Within DLPNO-CCSD(T)/CBS//B3LYP-D4 plus ωB97M-V/SMD solvation, the aqueous cleavage of the Si-O bond of Si(OSiH3)F2-OSiH3 (a cluster model of SiO2) by H3PO4 (3 further explicit waters, etchant at 1 mol/L, associative path) (remark: this method missed its lab check; in ωB97M-V/SMD it lies below a neighboring minimum, so is no barrier from that side) is found to have a ΔG_TS1 relative to the sum of the isolated reactants (Si–O bond making, T = 25 °C) of 39.5 kJ mol⁻¹ and a relative Gibbs energy of TS2 (2 H transfers, 25 °C, separated reactants = 0) of 68.9 kJ mol⁻¹. the aqueous HO2⁻ etch step that breaks the In-O bond of the In2O3 model cluster In(OH)2(H2O)-OIn(OH)2(H2O) but not the etchant's O-O bond (pathway with the entering group first bound to the metal, at 1 M etchant with 3 more explicit waters) was studied in ωB97M-V/SMD//B3LYP-D4 (remark: this method missed its lab check; no saddle was found, so a constrained structure stands in for it; includes the metal's uptake of water; the metal may hold too few waters; forms with a further bridge, which can be much lower, were left out), where its ΔG_TS1 relative to the sum of the isolated reactants (In–O bond making, T = 25 °C) equals -54.7 kJ mol⁻¹. Within LC-ωPBE-D3(BJ)/SMD//B3LYP-D4, the aqueous cleavage of the Si-H bond of SiH(SiH3)2-H (a cluster model of silicon) by HF with acetic acid (3 further explicit waters, etchant at 1 mol/L, its parts already together, associative path) (remark: this method missed its lab check; in ωB97M-V/SMD it lies below a neighboring minimum, so is no barrier from that side) is found to have a relative Gibbs free energy of TS1 (Si-F bond forming and 3 H transfers, 25 °C, separated reactants set to zero) of 81.0 kJ mol⁻¹ and a Gibbs energy ΔG of the second TS (silicon–hydrogen bond cleavage and 2 hydrogen transfers) relative to the separate reactants at 25 °C of 81.0 kJ mol⁻¹. Within ωB97M-V/SMD//B3LYP-D4, the aqueous cleavage of the Si-N bond of Si(NHSiH3)3-NH2 (a cluster model of silicon nitride) by water (helped by NH4⁺) (associative pathway, 3 additional explicit waters, etchant concentration 1 mol/L) (remark: this method missed its lab check; the vibrations don't confirm a saddle) is found to have a first transition-state free energy with respect to infinitely separated reactants (silicon–oxygen bond formation and hydrogen transfer, 25 °C) of 56.4 kJ mol⁻¹. Ge–Ge bond cleavage by water in the Ge cluster model Ge(GeH3)3-GeH3 in the aqueous phase (direct reaction in pure water with 3 more waters included explicitly, no intermediate adduct) was studied in LC-ωPBE-D3(BJ)/SMD//B3LYP-D4 (remark: this method missed its lab check; no saddle was found, so a constrained structure stands in for it), where its first-step activation free energy measured from the separated reactants (Ge–O formation with Ge–Ge scission and H transfer, 25 °C) equals 199.2 kJ mol⁻¹. H3PO4-mediated Si–N bond cleavage in the SiF3-NH2 cluster model of SiN_x in water (associative pathway, 3 additional explicit waters, etchant concentration 1 mol/L) was studied in ωB97M-V/SMD//B3LYP-D4 (remark: this method missed its lab check; no saddle was found, so a constrained structure stands in for it), where its ΔG_TS1 relative to the sum of the isolated reactants (Si–O bond making, T = 25 °C) equals 31.2 kJ mol⁻¹. the aqueous cleavage of the Si-Br bond of Si(SiH3)3-Br (a cluster model of silicon after a halogen's etch) by acid hydrolysis with H3O⁺ (3 further explicit waters, etchant at 1 mol/L, associative path) was studied in LC-ωPBE-D3(BJ)/SMD//B3LYP-D4 (remark: this method missed its lab check; no saddle was found, so a constrained structure stands in for it; probably too high, as the hydronium must stay beside the bond), where its ΔG_TS1 relative to the sum of the isolated reactants (Si–O bond making, T = 25 °C) equals 62.1 kJ mol⁻¹ and its Gibbs free energy of TS2 (Si–Br bond cleavage with H transfer) relative to the separated reactants at 25 °C equals 92.4 kJ mol⁻¹. the aqueous cleavage of the Si-O bond of Si(OSi(OH)3)F2-OSi(OH)3 (a cluster model of SiO2) by H3PO4 (associative pathway, 3 additional explicit waters, etchant concentration 1 mol/L) was studied in ωB97M-V/C-PCM//B3LYP-D4 (remark: this method missed its lab check; in ωB97M-V/SMD it lies below a neighboring minimum, so is no barrier from that side), where its ΔG_TS1 relative to the sum of the isolated reactants (Si–O bond making, T = 25 °C) equals 14.4 kJ mol⁻¹. Within r2SCAN-D4/SMD//B3LYP-D4, the breaking of the Si-O bond of SiF3-OH with H3PO4 as the aqueous etchant (associative pathway, 3 additional explicit waters, etchant concentration 1 mol/L) (remark: this method missed its lab check; the vibrations don't confirm a saddle) is found to have a ΔG_TS1 relative to the sum of the isolated reactants (Si–O bond making, T = 25 °C) of 21.6 kJ mol⁻¹. Si-Si bond cleavage in SiH2F-SiH3 (a cluster model of silicon) by HF2⁻ in aqueous solution (associative pathway, 3 additional explicit waters, etchant concentration 1 mol/L) was studied in r2SCAN-D4/SMD//B3LYP-D4 (remark: this method missed its lab check; no saddle was found, so a constrained structure stands in for it), where its ΔG_TS1 relative to the sum of the isolated reactants (Si–F bond making, T = 25 °C) equals 28.5 kJ mol⁻¹. Within r2SCAN-D4/SMD//B3LYP-D4, GeH(GeH3)F-H oxidation at the Ge-H bond (Ge cluster model, oxidant: H2O2, solvent: water) (3 more waters included explicitly, 1 mol dm⁻³ etchant, oxidation proceeds stepwise) (remark: this method missed its lab check; in ωB97M-V/SMD it lies below a neighboring minimum, so is no barrier from that side) is found to have a relative Gibbs free energy of TS1 (Ge-O bond forming and 2 H transfers, 25 °C, separated reactants set to zero) of 45.9 kJ mol⁻¹. the aqueous cleavage of the B-O bond of B(OH)2-OH by H2O2 (keeping its O-O bond) (associative pathway, 3 additional explicit waters, etchant concentration 1 mol/L) was studied in DLPNO-CCSD(T)/CBS//B3LYP-D4 plus ωB97M-V/SMD solvation (remark: this method missed its lab check; in ωB97M-V/SMD it lies below a neighboring minimum, so is no barrier from that side), where its first transition-state free energy with respect to infinitely separated reactants (boron–oxygen bond formation and hydrogen transfer, 25 °C) equals 67.7 kJ mol⁻¹ and its Gibbs free energy change from the isolated reactants to the second transition state (hydrogen transfer) at 25 °C equals 61.3 kJ mol⁻¹. germanium–hydrogen bond scission in GeH3-H on reaction with OH⁻ under aqueous conditions (associative pathway, 3 additional explicit waters, etchant concentration 1 mol/L) was studied in ωB97M-V/C-PCM//B3LYP-D4 (remark: this method missed its lab check; in ωB97M-V/SMD it lies below a neighboring minimum, so is no barrier from that side), where its ΔG_TS1 relative to the sum of the isolated reactants (Ge–O bond making, T = 25 °C) equals 113.8 kJ mol⁻¹. Within ωB97M-V/SMD//B3LYP-D4, HF-induced splitting of SiH(SiH3)2-GeH3 (SiGe model cluster) at its Si–Ge bond under aqueous conditions (associative pathway, 3 additional explicit waters, etchant concentration 1 mol/L) (remark: this method missed its lab check; in ωB97M-V/SMD it lies below a neighboring minimum, so is no barrier from that side) is found to have a relative Gibbs free energy of TS1 (Si-F bond forming and 2 H transfers, 25 °C, separated reactants set to zero) of 76.4 kJ mol⁻¹ and a Gibbs free energy of TS3 (H transfer) relative to the separated reactants at 25 °C of 99.5 kJ mol⁻¹. the aqueous cleavage of the Si-Si bond of Si(SiH3)F2-SiH3 (a cluster model of silicon) by HO2⁻ (keeping its O-O bond) (3 further explicit waters, etchant at 1 mol/L, associative path) was studied in LC-ωPBE-D3(BJ)/SMD//B3LYP-D4 (remark: this method missed its lab check; no saddle was found, so a constrained structure stands in for it), where its ΔG_TS1 relative to the sum of the isolated reactants (Si–O bond making, T = 25 °C) equals 21.4 kJ mol⁻¹. Within ωB97M-V/C-PCM//B3LYP-D4, H2PO4⁻-promoted Si–O bond hydrolysis of the SiO2 cluster model SiF3-OSi(OH)3 in water (associative pathway, 3 additional explicit waters, etchant concentration 1 mol/L) (remark: this method missed its lab check; the vibrations don't confirm a saddle) is found to have a ΔG_TS1 relative to the sum of the isolated reactants (Si–O bond making, T = 25 °C) of 5.0 kJ mol⁻¹. the aqueous cleavage of the Ge-O bond of GeF3-OSiH3 (a cluster model of SiGe's oxide) by H2O2 (keeping its O-O bond) (associative pathway, 3 additional explicit waters, etchant concentration 1 mol/L) was studied in ωB97M-V/C-PCM//B3LYP-D4 (remark: this method missed its lab check; no saddle was found, so a constrained structure stands in for it), where its first transition-state free energy with respect to infinitely separated reactants (germanium–oxygen bond formation and hydrogen transfer, 25 °C) equals 40.1 kJ mol⁻¹. Within LC-ωPBE-D3(BJ)/SMD//B3LYP-D4, the aqueous cleavage of the Si-F bond of Si(OSiH3)3-F (a cluster model of fluorinated SiO2) by HO2⁻ (keeping its O-O bond) (associative pathway, 3 additional explicit waters, etchant concentration 1 mol/L) (remark: this method missed its lab check; the vibrations don't confirm a saddle) is found to have a ΔG_TS1 relative to the sum of the isolated reactants (Si–O bond making, T = 25 °C) of 32.0 kJ mol⁻¹. the aqueous cleavage of the Ti-N bond of Ti(OOH)(OH)2-NHTi(OH)3 (a cluster model of titanium nitride in peroxide) by HO2⁻ (keeping its O-O bond) (pathway with the entering group first bound to the metal, at 1 M etchant with 3 more explicit waters) was studied in ωB97M-V/C-PCM//B3LYP-D4 (remark: this method missed its lab check; no saddle was found, so a constrained structure stands in for it; includes the metal's uptake of water; the metal may hold too few waters; forms with a further bridge, which can be much lower, were left out), where its ΔG_TS1 relative to the sum of the isolated reactants (Ti–O bond making, T = 25 °C) equals -37.6 kJ mol⁻¹. Within LC-ωPBE-D3(BJ)/SMD//B3LYP-D4, the water-induced splitting of the Si–N linkage of SiF3-NH2 (a molecular model of silicon nitride) in aqueous media (associative reaction in pure water with 3 more waters included explicitly) (remark: this method missed its lab check; no saddle was found, so a constrained structure stands in for it) is found to have a ΔG_TS1 relative to the sum of the isolated reactants (Si–O bond making, T = 25 °C) of 22.5 kJ mol⁻¹. aqueous-phase Si–C bond cleavage by H2O in a Si(OSiH3)(OH)2-CH3 cluster model of low-k organosilicate glass (associative reaction in pure water with 3 more waters included explicitly) was studied in ωB97M-V/SMD//B3LYP-D4 (remark: this method missed its lab check; in ωB97M-V/SMD it lies below a neighboring minimum, so is no barrier from that side), where its relative Gibbs free energy of TS1 (Si-O bond forming and 2 H transfers, 25 °C, separated reactants set to zero) equals 104.2 kJ mol⁻¹. the aqueous cleavage of the Si-Cl bond of SiH(SiH3)2-Cl (a cluster model of silicon after a halogen's etch) by HF2⁻ (3 further explicit waters, etchant at 1 mol/L, associative path) was studied in r2SCAN-D4/SMD//B3LYP-D4 (remark: this method missed its lab check; no saddle was found, so a constrained structure stands in for it), where its first transition-state free energy with respect to infinitely separated reactants (silicon–fluorine bond formation and hydrogen transfer, 25 °C) equals 26.9 kJ mol⁻¹ and its relative free energy of TS2 at 25 °C (Si-Cl cleavage, separated reactants taken as zero) equals 32.1 kJ mol⁻¹. the aqueous-phase reaction of Si(OH)3-OH with water that breaks the Si–O bond (associative reaction in pure water with 3 more waters included explicitly) was studied in DLPNO-CCSD(T)/CBS//B3LYP-D4 plus ωB97M-V/SMD solvation (remark: this method missed its lab check; in ωB97M-V/SMD it lies below a neighboring minimum, so is no barrier from that side), where its ΔG_TS1 relative to the sum of the isolated reactants (Si–O bond making, T = 25 °C) equals 58.9 kJ mol⁻¹, its relative Gibbs energy of TS2 (2 H transfers, 25 °C, separated reactants = 0) equals 101.0 kJ mol⁻¹ and its Gibbs free energy of TS3 (2 H transfers) relative to the separated reactants at 25 °C equals 101.2 kJ mol⁻¹. the aqueous cleavage of the Ge-O bond of Ge(GeH3)3-OH (a cluster model of germanium) by F⁻ (3 further explicit waters, etchant at 1 mol/L, associative path) was studied in r2SCAN-D4/SMD//B3LYP-D4 (remark: this method missed its lab check; no saddle was found, so a constrained structure stands in for it), where its ΔG_TS1 relative to the sum of the isolated reactants (Ge–F bond making, T = 25 °C) equals 65.6 kJ mol⁻¹. Within ωB97M-V/SMD//B3LYP-D4, the wet-etch step in which aqueous OH⁻ breaks the In-Sb bond of the InSb cluster model In(OH)2(H2O)-SbH2 (3 additional explicit water molecules, 1 M etchant, hydrolysis) (remark: this method missed its lab check; no saddle was found, so a constrained structure stands in for it; includes the metal's uptake of water; the metal may hold too few waters) is found to have a G(TS1) − G(separated reactants) for In-O formation and In-Sb cleavage at 25 °C of 67.3 kJ mol⁻¹. the aqueous oxidation of the Si-Si bond of SiF-Si across the dimer of a nine-atom cage cut from Si(100) and capped with H (a cluster model of silicon) by H2O2 (3 more waters included explicitly, 1 mol dm⁻³ etchant, oxidation proceeds stepwise) was studied in PBE0-D3(BJ)/SMD//B3LYP-D4 (remark: this method missed its lab check; in ωB97M-V/SMD it lies below a neighboring minimum, so is no barrier from that side), where its first transition-state free energy with respect to infinitely separated reactants (silicon–oxygen bond formation and hydrogen transfer, 25 °C) equals 61.8 kJ mol⁻¹. Within ωB97M-V/C-PCM//B3LYP-D4, the aqueous cleavage of the Si-F bond of Si(OSiH3)3-F (a cluster model of fluorinated SiO2) by OH⁻ (associative pathway, 3 additional explicit waters, etchant concentration 1 mol/L) (remark: this method missed its lab check; no saddle was found, so a constrained structure stands in for it) is found to have a ΔG_TS1 relative to the sum of the isolated reactants (Si–O bond making, T = 25 °C) of 48.2 kJ mol⁻¹. the aqueous cleavage of the Si-F bond of Si(OSiH3)3-F (a cluster model of fluorinated SiO2) by H3PO4 (3 further explicit waters, etchant at 1 mol/L, associative path) was studied in PBE0-D3(BJ)/SMD//B3LYP-D4 (remark: this method missed its lab check; in ωB97M-V/SMD it lies below a neighboring minimum, so is no barrier from that side), where its ΔG_TS1 relative to the sum of the isolated reactants (Si–O bond making, T = 25 °C) equals 50.2 kJ mol⁻¹. the wet-etch step in which aqueous OH⁻ breaks the Si-O bond of the SiO2 cluster model SiF3-OSi(OSiH3)3 (associative pathway, 3 additional explicit waters, etchant concentration 1 mol/L) was studied in ωB97M-V/SMD//B3LYP-D4 (remark: this method missed its lab check; no saddle was found, so a constrained structure stands in for it), where its first transition-state free energy with respect to infinitely separated reactants (silicon–oxygen bond formation and hydrogen transfer, 25 °C) equals 34.7 kJ mol⁻¹. Within ωB97M-V/SMD//B3LYP-D4, the aqueous cleavage of the Si-O bond of Si(CH2Cl)(OH)2-OSiH3 (a cluster model of a low-k film or a silane's monolayer) by acid hydrolysis with H3O⁺ (associative pathway, 3 additional explicit waters, etchant concentration 1 mol/L) (remark: this method missed its lab check; in ωB97M-V/SMD it lies below a neighboring minimum, so is no barrier from that side; probably too high, as the hydronium must stay beside the bond) is found to have a first transition-state free energy with respect to infinitely separated reactants (silicon–oxygen bond formation and hydrogen transfer, 25 °C) of 84.7 kJ mol⁻¹. H2O2-mediated Ge–O bond scission in the GeO2 model cluster GeCl2(OH)-OGeH3 in water without cleavage of the etchant's O–O bond (associative pathway, 3 additional explicit waters, etchant concentration 1 mol/L) was studied in LC-ωPBE-D3(BJ)/SMD//B3LYP-D4 (remark: this method missed its lab check; in ωB97M-V/SMD it lies below a neighboring minimum, so is no barrier from that side), where its first transition-state free energy with respect to infinitely separated reactants (germanium–oxygen bond formation and hydrogen transfer, 25 °C) equals 37.2 kJ mol⁻¹ and its Gibbs free energy change from the isolated reactants to the second transition state (hydrogen transfer) at 25 °C equals 45.7 kJ mol⁻¹. Within DLPNO-CCSD(T)/CBS//B3LYP-D4 plus ωB97M-V/SMD solvation, F⁻ attack on a SiH2(OH)-GeH3 cluster representing SiGe with Si–Ge bond rupture in aqueous medium (associative pathway, 3 additional explicit waters, etchant concentration 1 mol/L) (remark: this method missed its lab check; no saddle was found, so a constrained structure stands in for it) is found to have a ΔG_TS1 relative to the sum of the isolated reactants (Si–F bond making, T = 25 °C) of 51.4 kJ mol⁻¹.